First-principles data

crystal  symmetry  functional  remark  result
FeAl2O4  I41/amd  DFT (r2SCAN)  -  largest atomic moment 3.24 μB; magnetisation 0.00 T; lead of parallel spins over the best other order -25 meV per magnetic atom
Mn<sub>2</sub>ScO<sub>4</sub>  Imma  DFT (r2SCAN)  -  largest atomic moment 3.90 μB; magnetisation 0.00 T; lead of parallel spins over the best other order -54 meV per magnetic atom
TiNbN<sub>2</sub>  P6<sub>3</sub>/mmc  DFT (r2SCAN)  the magnetic order is undecided  largest atomic moment 0.11 μB; magnetisation 0.05 T; size of the spin polarisation at Fermi level 2 %; lead of parallel spins over the best other order 0.8 meV per magnetic atom
La<sub>3</sub>Cr<sub>2</sub>N<sub>6</sub>  I4/mmm  DFT (r2SCAN)  -  largest atomic moment 1.23 μB; magnetisation 0.00 T; size of the spin polarisation at Fermi level 0.00 %
V<sub>6</sub>FeAl  Pm-3  DFT (r2SCAN)  -  largest atomic moment 1.80 μB; magnetisation 0.07 T; size of the spin polarisation at Fermi level 3 %; lead of parallel spins over the best other order 44 meV per magnetic atom
SrCaCrNbO<sub>6</sub>  Pc  DFT (PBEsol)  -  largest atomic moment 2.15 μB; magnetisation 0.00 T; lead of parallel spins over the best other order -66 meV per magnetic atom
Mn<sub>3</sub>FeS<sub>6</sub>  R-3  r2SCAN+rVV10  -  largest atomic moment 3.79 μB; magnetisation 0.47 T; size of the spin polarisation at Fermi level 100 %; lead of parallel spins over the best other order -150 meV per magnetic atom
Cu<sub>11</sub>Mn<sub>13</sub>O<sub>32</sub>  R32  r2SCAN+U  -  largest atomic moment 4.19 μB; magnetisation 0.57 T; lead of parallel spins over the best other order -19 meV per magnetic atom
Sc<sub>2</sub>Zr<sub>2</sub>Co<sub>2</sub>In<sub>5</sub>  P2/m  DFT (r2SCAN)  -  largest atomic moment 1.07 μB; magnetisation 0.00 T; size of the spin polarisation at Fermi level 0.00 %; lead of parallel spins over the best other order -23 meV per magnetic atom
Ca7Zn24PtO32  P1  B3LYP  -  largest atomic moment 0.78 μB; magnetisation 0.03 T
Yb3Al5O12  Ia-3d  HSE06+D3  the magnetic order is undecided  largest atomic moment 0.98 μB; magnetisation 0.00 T; lead of parallel spins over the best other order 0.0 meV per magnetic atom
Sc<sub>3</sub>MgIn<sub>4</sub>  I4/mmm  DFT (r2SCAN)  the magnetic order is undecided  largest atomic moment 0.38 μB; magnetisation 0.06 T; size of the spin polarisation at Fermi level 10 %; lead of parallel spins over the best other order 1 meV per magnetic atom
TbTi2Ga4  I4/mmm  DFT (r2SCAN)  4f moments left out  largest atomic moment 0.77 μB; magnetisation 0.00 T; size of the spin polarisation at Fermi level 0.00 %; lead of parallel spins over the best other order -13 meV per magnetic atom
CoGa2F9  C2/m  DFT (r2SCAN)  -  largest atomic moment 3.10 μB; magnetisation 0.00 T; lead of parallel spins over the best other order -11 meV per magnetic atom
HfTaSe<sub>4</sub>  Pm  DFT (r2SCAN)  the magnetic order is undecided  largest atomic moment 0.38 μB; magnetisation 0.08 T; size of the spin polarisation at Fermi level 100 %; lead of parallel spins over the best other order 0.0 meV per magnetic atom
Be<sub>15</sub>FeO<sub>16</sub>  Cm  PBE0  the magnetic order is undecided  largest atomic moment 3.21 μB; magnetisation 0.20 T; lead of parallel spins over the best other order 0.0 meV per magnetic atom
Sr<sub>2</sub>Cu<sub>3</sub>O<sub>5</sub>  Cmmm  DFT (r2SCAN)  -  largest atomic moment 0.50 μB; magnetisation 0.00 T
AgCr<sub>2</sub>Te<sub>4</sub>  Fd-3m  DFT (r2SCAN)  -  largest atomic moment 3.14 μB; magnetisation 0.35 T; size of the spin polarisation at Fermi level 24 %; lead of parallel spins over the best other order 35 meV per magnetic atom
FeCo4Al  P3m1  DFT (r2SCAN)  -  largest atomic moment 2.99 μB; magnetisation 1.65 T; size of the spin polarisation at Fermi level 57 %; lead of parallel spins over the best other order 97 meV per magnetic atom
NaCo2In9  P6/mmm  r2SCAN+rVV10  the magnetic order is undecided  largest atomic moment 0.49 μB; magnetisation 0.00 T; size of the spin polarisation at Fermi level 0.00 %; lead of parallel spins over the best other order -1 meV per magnetic atom
Cr<sub>2</sub>Mn<sub>3</sub>Ga  P4/mmm  DFT (r2SCAN)  -  largest atomic moment 3.77 μB; magnetisation 0.66 T; size of the spin polarisation at Fermi level 14 %
ThIr<sub>2</sub>O<sub>6</sub>  P-31m  DFT (r2SCAN)  the magnetic order is undecided  largest atomic moment 0.48 μB; magnetisation 0.20 T; size of the spin polarisation at Fermi level 100 %; lead of parallel spins over the best other order 6 meV per magnetic atom
Li<sub>2</sub>Mn<sub>2</sub>(PO<sub>4</sub>)<sub>3</sub>  P2<sub>1</sub>/c  r2SCAN+U  the magnetic order is undecided  largest atomic moment 3.36 μB; magnetisation 0.00 T; lead of parallel spins over the best other order 0.0 meV per magnetic atom
GdVO4  I41/amd  DFT (r2SCAN)  -  largest atomic moment 6.88 μB; magnetisation 0.00 T; lead of parallel spins over the best other order -1 meV per magnetic atom